MACE-MPA-0 (machine-learned potential) gives InGaS3 (R32) a Hill shear modulus of 21.20 GPa, an E_VRH of 58.42 GPa, a C11 of 121.6 GPa, a C12 of 77.73 GPa, a C13 of 49.63 GPa and a C33 of 124.4 GPa.